Calculated properties

At the r2SCAN meta-GGA level, a random mixed crystal of Sc0.375Y0.625VO4 [I4_1/amd] shows a mean nearest neighbour distances (Sc–O) of 2.27 Å and a mean nearest neighbour distances (Y–O) of 2.35 Å. According to r2SCAN meta-GGA, a random mixed crystal of Cu2CdSiSe2.5S1.5 [Pmn2_1] has a mean nearest neighbour distances (Cu–Se) of 2.42 Å, a mean nearest neighbour distances (Cu–S) of 2.30 Å, a mean nearest neighbour distances (Cd–Se) of 2.65 Å, a mean nearest neighbour distances (Cd–S) of 2.58 Å, a mean nearest neighbour distances (Si–Se) of 2.29 Å and a mean nearest neighbour distances (Si–S) of 2.16 Å. At the r²SCAN+rVV10 level, a random mixed crystal of Nb0.5Ta0.5S3 [P2_1/m] shows a mean nearest neighbour distances (Nb–S) of 2.55 Å and a mean nearest neighbour distances (Ta–S) of 2.54 Å. According to r2SCAN meta-GGA, a random mixed crystal of V0.233Mn0.767B [Cmcm] has a mean nearest neighbour distances (V–B) of 2.22 Å and a mean nearest neighbour distances (Mn–B) of 2.20 Å. At the r²SCAN+rVV10 level, a random mixed crystal of Sn0.857Cr0.143Se2 [P-3m1] shows a mean nearest neighbour distances (Sn–Se) of 2.71 Å and a mean nearest neighbour distances (Cr–Se) of 2.55 Å. According to r²SCAN+U, a random mixed crystal of GdV0.875Ti0.125O3 [Pnma] has a mean nearest neighbour distances (V–O) of 2.03 Å and a mean nearest neighbour distances (Ti–O) of 1.97 Å. According to r2SCAN meta-GGA, a random mixed crystal of Y0.5Gd1.5O3 [Ia-3] has a mean nearest neighbour distances (Y–O) of 2.29 Å and a mean nearest neighbour distances (Gd–O) of 2.32 Å. At the r²SCAN+rVV10 level, a random mixed crystal of Bi4Te1.5Se1.5 [R-3m] (remark: HSE06's gap comes out narrower than the semilocal one, so one of them is wrong) shows a mean nearest neighbour distances (Bi–Te) of 3.14 Å and a mean nearest neighbour distances (Bi–Se) of 3.01 Å. According to r²SCAN+U, a random alloy of NiW0.75Mo0.25O4 [P2/c] has a mean nearest neighbour distances (W–O) of 1.94 Å and a mean nearest neighbour distances (Mo–O) of 1.94 Å. According to r2SCAN meta-GGA, a random mixed crystal of Ba0.969Ru0.031O [Fm-3m] has a mean nearest neighbour distances (Ba–O) of 2.78 Å and a mean nearest neighbour distances (Ru–O) of 2.56 Å. At the r2SCAN meta-GGA level, a random mixed crystal of Ti3.667Nb1.333Te4 [I4/m] shows a mean nearest neighbour distances (Ti–Ti) of 2.98 Å, a mean nearest neighbour distances (Ti–Nb) of 2.94 Å, a mean nearest neighbour distances (Ti–Te) of 2.85 Å, a mean nearest neighbour distances (Nb–Nb) of 2.87 Å and a mean nearest neighbour distances (Nb–Te) of 2.90 Å. According to r2SCAN meta-GGA, a random mixed crystal of GaRhO3 [R-3c] has a mean nearest neighbour distances (Ga–O) of 2.01 Å and a mean nearest neighbour distances (Rh–O) of 2.05 Å. At the r2SCAN meta-GGA level, a random alloy of BeTe0.369Se0.631 [F-43m] shows a mean nearest neighbour distances (Be–Te) of 2.41 Å and a mean nearest neighbour distances (Be–Se) of 2.27 Å. At the r2SCAN meta-GGA level, a random alloy of ZnGe0.107Si0.893As2 [I-42d] shows a mean nearest neighbour distances (Ge–As) of 2.43 Å and a mean nearest neighbour distances (Si–As) of 2.37 Å. According to r2SCAN meta-GGA, a random mixed crystal of Nb0.722V0.278Si2 [P6_222] has a mean nearest neighbour distances (Nb–Si) of 2.69 Å and a mean nearest neighbour distances (V–Si) of 2.63 Å. At the r²SCAN+rVV10 level, a random mixed crystal of Hf0.857Cr0.143Se2 [P-3m1] shows a mean nearest neighbour distances (Hf–Se) of 2.66 Å and a mean nearest neighbour distances (Cr–Se) of 2.57 Å. At the r²SCAN+U level, a random alloy of Ni1.25Mg0.75GeO4 [Fd-3m] shows a mean nearest neighbour distances (Ni–O) of 2.06 Å and a mean nearest neighbour distances (Mg–O) of 2.06 Å. At the r²SCAN+rVV10 level, a random mixed crystal of Pb0.743Cd0.257Se [Fm-3m] shows a mean nearest neighbour distances (Pb–Se) of 3.05 Å and a mean nearest neighbour distances (Cd–Se) of 2.90 Å. According to r2SCAN meta-GGA, a random mixed crystal of Sc0.25V0.75N [Fm-3m] has a mean nearest neighbour distances (Sc–N) of 2.16 Å and a mean nearest neighbour distances (V–N) of 2.10 Å. According to r2SCAN meta-GGA, a random mixed crystal of Cr0.5Ni0.5B [Cmcm] has a mean nearest neighbour distances (Cr–B) of 2.17 Å and a mean nearest neighbour distances (Ni–B) of 2.17 Å. According to r2SCAN meta-GGA, a random mixed crystal of Ge0.25Ir0.75O2 [P4_2/mnm] (remark: Its Ir was calculated without spin, though such an ion may have a moment. In our three tests the state with spin was the lower, so these values may be a wrong state's) has a mean nearest neighbour distances (Ge–O) of 1.91 Å and a mean nearest neighbour distances (Ir–O) of 1.98 Å. At the r2SCAN meta-GGA level, a random mixed crystal of VSbO5 [C2/c] shows a mean nearest neighbour distances (V–O) of 1.92 Å and a mean nearest neighbour distances (Sb–O) of 1.98 Å. At the r²SCAN+U level, a random mixed crystal of Ni0.5Fe0.5TiO3 [R-3] shows a mean nearest neighbour distances (Ni–O) of 2.09 Å and a mean nearest neighbour distances (Fe–O) of 2.13 Å. According to r2SCAN meta-GGA, a random alloy of Ni0.733Ru0.267Al [Pm-3m] has a mean nearest neighbour distances (Ni–Al) of 2.50 Å and a mean nearest neighbour distances (Ru–Al) of 2.53 Å.